clean Cu(111), N atom (bonded to 3 C and Al) of intact adsorbed AlH3(NMe3), areal coverage of 1.14 per square nanometer | r²SCAN ΔSCF on r²SCAN+rVV10 geometries (remark: not checked against measurements; at best metastable, as a reacted form is lower; the hole is probably overscreened in this small cell) | core-level N 1s binding-energy shift (relative to N bonded to 3 C and Al in gaseous AlH3(NMe3), after adding the adsorbate-free surface's work function) -0.29 eV | final-state (screening) part of the N 1s shift (relative to N bonded to 3 C and Al in gaseous AlH3(NMe3), after adding the adsorbate-free surface's work function) -1.73 eV
bare monoclinic-phase HfO2 (-111) substrate, N atom (in C2H6N; bonded to 2 C, and to Hf of the surface) of the adsorbed product of the step Zr(NMe2)4 → Zr(NMe2)3* + NMe2*, areal coverage of 0.76 per square nanometer | PBEsol ΔSCF on r²SCAN+rVV10 geometries (remark: not checked against measurements; the product may have lower forms) | N 1s BE shift vs. N bonded to 2 C and Zr in TDMAZ vapor -0.71 eV